Simulation summary

## a-SiO2 (4.1 OH/nm²), RuO4 adsorbed on a full inhibitor layer of CF3COOH (bound by CF3COOH + OH* → C2O2F3* + H2O; 3.4 per nm²), 1.45 nm² cell
r2SCAN+rVV10 results
remark: not checked against measurements; one patch of a glass that a learned potential made; the slab has a lower form
E_ads of the molecule (negative = bound): -0.47 eV